When unstrained CuGaO2 (phase not stated) is measured, the optical gap is 3.6 eV (direct absorption edge, at F and L points). With GW (G0W0@PBE), we obtain for 2H-CuGaO2 (P63/mmc) (-1.5% biaxial strain in the (0001) plane, other dimensions held) a calculated bandgap energy of 1.97 eV.
Calculations on Pb4Sb2O (I4/mmm) (on the lattice of Ca4Sb2O) with DFT-PBE yield a calculated bandgap energy of 0.00 eV.
With HSE06@PBE, we obtain for ordered Ga0.5Al0.5Sb (R3m) a calculated bandgap energy of 0.89 eV.
Calculations on Zr2TiSnS8 (C2/m) (+2.4% biaxial strain in the (100) plane) with DFT-HSE06 yield a calculated bandgap energy of 0.30 eV.